{"compound": "gas-phase formation of AlH2Cl and SiH3Cl from AlHCl2 and SiH4 via ligand exchange", "method": "ωB97X-D3(BJ)", "newly formed Al–H bond distance in product 1 [Å]": 1.57, "Mayer bond order between the newly bonded Al and H atoms in the first product": 0.95, "Al Hirshfeld charge (first product) [e]": 0.52, "d(Si–Cl) of the new bond in the second product [Å]": 2.05, "Mayer bond index for the Si-Cl bond formed in the second product": 1.13, "Hirshfeld atomic charge of Si in the second reaction product [e]": 0.34}
{"compound": "the gas-phase ligand exchange AlH(C2H5)2 + AlH3 → AlH2(C2H5) + AlH2(C2H5)", "method": "ωB97X-D3(BJ)", "new Al–H bond length in the product [Å]": 1.59, "Mayer bond order between the newly bonded Al and H atoms in the product": 0.95, "new Al–C bond length in the product [Å]": 1.95, "Mayer bond order between the newly bonded Al and C atoms in the product": 1.03, "partial charge on the product's aluminum atom (Hirshfeld scheme) [e]": 0.51}